First-principles data

Formula, Symmetry, Functional, Result
CoCdMgAs2O8, #1, GGA-PBEsol, net magnetic moment 0.23 μB/atom
Mg2BeSeTe2, #44, HSE, density 3.997 g/cm³; mean distance to the nearest neighbour 2.468 Å; lattice constant a 4.165 Å; lattice constant b 12.90 Å; lattice constant c 6.057 Å; mean distance from the Mg site to its 4 nearest neighbours 2.718 Å